When ScPtGaGe in Cmc2_1 is calculated with r²SCAN, the Fermi-level DOS projected onto Sc 3d orbitals (per eV per Sc atom) is 0.69, the Fermi-level DOS projected onto Pt 5d orbitals (per eV per Pt atom) is 0.29, the Fermi-level DOS projected onto Ga 4s orbitals (per eV per Ga atom) is 0.086, the Fermi-level DOS projected onto Ga 4p orbitals (per eV per Ga atom) is 0.19, the Fermi-level DOS projected onto Ge 4s orbitals (per eV per Ge atom) is 0.092 and the Fermi-level DOS projected onto Ge 4p orbitals (per eV per Ge atom) is 0.19.

When orthorhombic Ni3(AsO4)2 is calculated with r2SCAN+U shifted to the HSE06 gap, the real part of the refractive index for E ∥ a at 589 nm is 1.98, the index of refraction for b-polarized light (589 nm) is 1.95 and the c-axis refractive index at 589 nm is 1.98.

When Na3Mn2SbO6 in C2/m is calculated with GW (G0W0@r2SCAN), the calculated lowest direct bandgap is 3.14 eV, the calculated fundamental gap including spin–orbit effects is 3.14 eV, the QP renormalization factor Z_VBM is 0.74 and the quasi-particle pole strength at the conduction band bottom is 0.83.

We ran r²SCAN on Ti2CrNi in P4/mmm and found that its unscreened free-carrier plasma energy ħω_p is 4.45 eV, its lowest of the three principal unscreened plasma energies is 3.89 eV, its energy of the lowest-lying plasmon is 15.46 eV, its solar absorptance of an opaque sample is 43 %, its luminous transmittance of a 10 nm thick film is 23 % and its width of the hyperbolic frequency range is 0.00 eV.

When LaY2Ir in Pnma is calculated with r²SCAN, the magnetic moment is 0.09 μB per atom.

When La2Cu6P3 in P-62m is calculated with r²SCAN, the unscreened free-carrier plasma energy ħω_p is 3.27 eV, the lowest of the three principal unscreened plasma energies is 3.12 eV, the energy of the lowest-lying plasmon is 14.97 eV, the solar absorptance of an opaque sample is 52 %, the luminous transmittance of a 10 nm thick film is 31 % and the width of the hyperbolic frequency range is 0.00 eV.

When Ga2Te2S in Imm2 is calculated with r2SCAN+rVV10, the E_form is -0.50 eV/atom.

We ran r²SCAN on TaCoRh in P6_3/mmc and found that its ħω_p is 2.87 eV, its RMS Fermi velocity is 3.01 ×10⁵ m/s, its figure of merit ρ_0λ is 19.7 ×10⁻¹⁶ Ω m², its lowest plasma frequency ω_p is 2.51 eV, its highest plasma frequency ω_p in any direction is 3.48 eV and its ρλ product along the best axis is 13.4 ×10⁻¹⁶ Ω m².